First-principles data

the bimolecular gas-phase exchange Ti(CH3)Cl3 + AlH(CH3)2 → TiH(CH3)Cl2 + Al(CH3)2Cl was studied in ωB97X-D3(BJ), where its Ti-H distance (new bond, first product) equals 1.68 Å, its Mayer bond order of the new Ti-H bond in the first product equals 0.97, its Hirshfeld stockholder charge on the first product's titanium atom equals 0.47 e, its Al-Cl bond length in the second product (bond formed by the reaction) equals 2.11 Å, its Mayer bond order of the new Al-Cl bond in the second product equals 1.14 and its Hirshfeld partial charge q(Al) in the second product equals 0.58 e.

1L-SnS (SnS-type) (at -4% biaxial strain, in a form that is relaxed from a start with the two planes slid opposite ways, and the metals close together between the chalcogens, on the polar form's lattice) was studied in r²SCAN (remark: not checked against measurements), where its relative energy (polar phase set to zero) equals 438.05 meV per 4-atom cell.

the fcc Rh Σ9 (114)[1-10] symmetrical tilt grain boundary containing Mo (0.82 at/nm² of solute) was studied in RPBE (remark: the same calculation in r2SCAN missed its lab check), where its impurity segregation energy at its preferred segregation site, relative to its preferred site in bulk rhodium (negative if bound) equals -0.17 eV.

Within r2SCAN molecular dynamics, a lattice Te atom given an initial recoil energy in Sb2Te3 (tetradymite, 6 Sb neighbours, 140 atoms, 0 K, r2SCAN+rVV10 lattice, kick ~3° from a bond line, directed toward the bonded atom, 3° off the nearest bond, θ = 132° from c, impact parameter 0.2 Å at the Sb atom 3.2 Å downstream, one simulation after a 9.09 eV kick) is found to have a PKA displacement magnitude Δr(t = 79.18 fs) of 1.09 Å, a PKA displacement magnitude Δr(t = 118.41 fs) of 0.65 Å, a PKA displacement magnitude Δr(t = 176.56 fs) of 0.17 Å, a PKA displacement magnitude Δr(t = 266.56 fs) of 0.48 Å, a PKA displacement magnitude Δr(t = 394.06 fs) of 0.32 Å and a PKA displacement magnitude Δr(t = 589.06 fs) of 0.43 Å.

Within ωB97M-V/SMD//B3LYP-D4, scission of the In-O bond of In(OH)2(H2O)-OSn(OH)3 by HF in aqueous medium, with In(OH)2(H2O)-OSn(OH)3 a cluster model of an oxide of In, Ga, Zn or Sn such as IGZO or ITO (with 3 extra explicit water molecules and 1 M etchant, route where the new group first attaches to the metal) (remark: this method missed its lab check; the change with temperature is unreliable; the metal has fewer neighbors than in many solids, so may react far more easily than its film; the metal may hold too few waters; ωB97M-V's barriers on metals are below measured ones; forms with a further bridge, which can be much lower, were left out) is found to have a log₁₀(k_TST/s⁻¹) per bond (80 °C, [etchant] = 1 M) of 5.7.

polar orthorhombic (Pca21) ZrO2 with Nd on 6.25% of the cation sites and compensating vacancies on 1.56% of the O sites (clamped to the polar phase's (001) plane at -2% biaxial strain, in its own lowest orientation, one quasi-random Zr30Nd2O63 cell) was studied in r²SCAN (remark: not checked against measurements), where its ΔE vs. polar Pca21 film equals -21.8 meV per formula unit.

An O atom (bonded to 1 In, 2 Ga and 1 Zn; 2.62 Å from the defect) at an O vacancy with two H 2.2 and 4.7 Å away (charge +2; as one H on metal and a hydroxyl; the missing O was bonded to 2 In, 1 Ga and 1 Zn; the metals nearest to the vacant site are Zn at 2.0 Å, Ga at 2.1 Å, In at 2.5 Å, In at 2.9 Å and Ga at 3.2 Å) in amorphous mixed oxide of indium, gallium and zinc in the atomic proportions 1:2:1 was studied in r²SCAN (remark: not checked against measurements; a learned potential made the glass; without the cell's charged background, about 0.2 eV higher per unit of positive charge; with the core hole its sign may differ), where its initial-state O 1s core-level binding energy shift relative to the O average in the defect-free film equals 0.50 eV and its defect-induced initial-state shift in the O 1s binding energy of the same atom equals -0.14 eV.

Within rev-vdW-DF2, SiH2I2* dissociation to SiH2I* and I* on the Co/Si-terminated CoSi(100) surface at a preadsorbed Cl coverage of 8.5 nm⁻² (periodic surface cell of 1.17 square nanometres) (remark: this method missed its lab check on clean surfaces' barriers; the surface itself rearranges; the layer rearranges into a higher form than its reference, and a lower one may exist; the saddle has no imaginary mode on a rigid slab; the barrier may be too low, as DFT didn't follow the whole path) is found to have an activation barrier for the back reaction starting from separately adsorbed products of 1.11 eV.